r2SCAN+U predicts that potassium nickel oxide (KNiO2) (Pbca) has a largest atomic moment of 1.81 μB, a magnetisation of 0.00 T and a lead of parallel spins over the best other order of -187 meV per magnetic atom.
DFT-r2SCAN predicts that Ti2In5 intermetallic (P4/mbm) has a largest atomic moment of 0.80 μB, a magnetisation of 0.00 T, a size of the spin polarisation at Fermi level of 0.00 % and a lead of parallel spins over the best other order of -14 meV per magnetic atom.